First-principles data

- KAlF2Cl2 (space group P4/mmm): DFT (r2SCAN) hole effective mass (harmonic mean over directions) 1.441 mₑ
- T′-La2CuO4 (space group I4/mmm): DFT (r2SCAN) density of states N(E) averaged over approximately E_F ± 0.2 eV 0.107 states/eV per atom
- Cd2SiTe4 (space group I-42m, no. 121): r²SCAN+D3(BJ)-ATM (remark: doubtful) electron band mass 0.83 mₑ
- MgHg2Se3 (space group Cmc21): DFT (PBEsol) ΔE_f -0.53 eV atom⁻¹
- AsCsKMg2Sb (space group Imm2, no. 44): ωB97X calculated VBM–CBM gap 5.21 eV
- ordered Sr0.8Ba0.2S (space group I4/mmm, no. 139): DFT (r2SCAN) calculated direct band gap 2.775 eV
- In2Rh2Sn (space group P-3m1, no. 164): optB86b-vdW density of states N(E) averaged over approximately E_F ± 0.2 eV 0.454 states/eV per atom
- AlCu (space group Cmmm, no. 65): hybrid DFT (HSE06) calculated VBM–CBM gap 0.00 eV [measured: AlCu (C2/m): band gap = 0 eV (metallic, no gap)]
- CoMo2RuW (space group Fmm2, no. 42): r²SCAN+rVV10 density of states N(E) averaged over approximately E_F ± 0.4 eV 0.975 states/eV per atom
- Ir3NiRu2Sc6 (space group C2/m, no. 12): DFT (r2SCAN) average distance from Ru to its 8 nearest neighbors 2.764 Å, average distance from Ni to its 8 nearest neighbors 2.773 Å
- β-magnesium silicide, uniaxial [001] strain of +2.4%: hybrid DFT (HSE06) calculated direct band gap 2.373 eV, total energy per atom referenced to zero strain 4.417 meV/atom, σ (uniaxial, tension positive) 2.767 GPa [measured: unstrained Mg2Si (Fm-3m): smallest direct gap = 2.17 eV]
- CsKNa2S2 (space group P4mm): hybrid DFT (HSE06) cell volume per atom 28.5 Å^3/atom
- LiSbTe2 (space group R-3m): PBEsol on HSE06 bands+SOC electron mobility (directional average, 300 K) 178.2 cm² V⁻¹ s⁻¹, 300 K electron mobility parallel to the basal plane 239.2 cm² V⁻¹ s⁻¹, 300 K electron mobility along the crystallographic c-axis 56.27 cm² V⁻¹ s⁻¹, orientation-averaged mobility of holes at room temperature 28.31 cm² V⁻¹ s⁻¹, basal-plane hole mobility at room temperature 30.40 cm² V⁻¹ s⁻¹, c-axis hole mobility at room temperature 24.13 cm² V⁻¹ s⁻¹
- AgCo2Ru (space group P3m1, no. 156): LAK net magnetization 1.26 μB per atom
- LiRhS2 (space group P-3m1, no. 164): DFT (PBEsol) (remark: doubtful) ε(0) 19.1
- AlNiRuTi (space group F-43m, no. 216): DFT (PBEsol) incompressibility 203 GPa